Q: What does rev-vdW-DF2 give for the reaction Ru(EtCp)2* + O* → Ru(cyclo[C(CH2CH3)CCHCHCH])(EtCp)* + OH* on Ru(10-15)?
A: The dTS(C-H), breaking bond is 1.32 Å, the TS H···O distance (bond formation) is 1.29 Å, the modulus of the imaginary harmonic frequency of the transition structure on a rigid slab is 1379 cm^-1, the net adsorbate charge at the transition state from Bader analysis is -1.20 e and the ZPE(TS) − ZPE(reactant state) is -0.06 eV.